Computed values

Formula & Space group & System & Functional & Remark & top zone-centre optical mode [cm-1] \\
\hline
Ca$_{3}$Li$_{2}$Zn$_{2}$P$_{4}$ & P$\bar{3}$m1 & - & DFT (PBEsol) & without LO-TO splitting & 516 \\
Al$_{6}$P$_{3}$AsSb$_{2}$ & P3m1 & - & PET-MAD-S 1.6 (machine-learned potential) & without LO-TO splitting & 453 \\
ordered Mg$_{0.2}$Zn$_{0.8}$Se$_{0.4}$Te$_{0.6}$ & R3m & -2% uniaxial strain along [1-100] & r2SCAN meta-GGA & without LO-TO splitting & 307 \\
CdZn3SeTeS2 & Pmm2 & - & HSE06 hybrid DFT & without LO-TO splitting & 304 \\
CaGaAlTe$_{4}$ & P4/nbm & - & r2SCAN meta-GGA & without LO-TO splitting & 327 \\
ordered Cs$_{0.5}$K$_{0.5}$LiSnS$_{2}$ & Cm & - & MACE-MPA-0 (machine-learned potential) & without LO-TO splitting & 406 \\
Pb$_{3}$SnSeTe$_{3}$ & P4/mmm & +3% biaxial strain in the (001) plane, other dimensions held & DFT (PBEsol) & without LO-TO splitting & 121 \\
Ag$_{2}$GaBO$_{4}$ & I$\bar{4}$ & - & HSE06 hybrid DFT & without LO-TO splitting & 888 \\